Calculated properties

Compound	Space group	Functional	CIELAB lightness L*	CIELAB a*	CIELAB b*	Metric chroma C*_ab
BaMg6Cd2	P4/mmm	r²SCAN	88	1	-4	4
LaZn2Al2	I4/mmm	r²SCAN	81	2	-1	2
TlCrBr2F	P4/mmm	r2SCAN+U+rVV10	47	16	3	16
Zr9S2	I41/amd	r²SCAN	80	0.00	3	3
BaRhPt	Imma	r²SCAN	78	1	9	9
La2Au3GaAl4	P-4m2	r²SCAN	77	-3	0.00	3
CaY2In3	P4/mmm	r²SCAN	83	-3	-1	3
BaInAl	C2/m	r²SCAN	81	1	-3	3
Ca2MgSi2	P4/mbm	r²SCAN	66	3	-11	11
Nb3AsN	Cmcm	r²SCAN	79	0.00	0.00	0.00
La2PtSe	P63/mmc	r2SCAN+rVV10	55	9	-4	10
Y2CoSn6	Cmmm	r²SCAN	79	1	4	4